Computed values

| formula | functional | remark | result |
|---|---|---|---|
| Fm-3m Au(100) on P42/mnm CoF2(110) | r²SCAN+rVV10 | this method failed a lab check: work of separation | work of separation (WoS) 0.660 J m⁻² |
| orthorhombic V2B3(010) on orthorhombic IrGe(001) | r²SCAN+rVV10 | - | work of separation (WoS) 4.24 J m⁻²; d_min (film–substrate) 2.30 Å; ΔΦ (V2B3 relative to IrGe) -0.440 eV |
| F-43m GaSb(111)B on R-3 BiI3(01-12), fit 2 | r²SCAN+rVV10 | - | work of separation (WoS) 0.509 J m⁻²; d_min (film–substrate) 2.63 Å; interfacial dipole shift -0.410 eV |
| body-centered cubic Li(111) on orthorhombic FeAl3Si2(110), coincidence cell 2 | r²SCAN+rVV10 | - | work of separation (WoS) 1.91 J m⁻²; d_min (film–substrate) 2.39 Å; ΔΦ (Li relative to FeAl3Si2) -1.45 eV |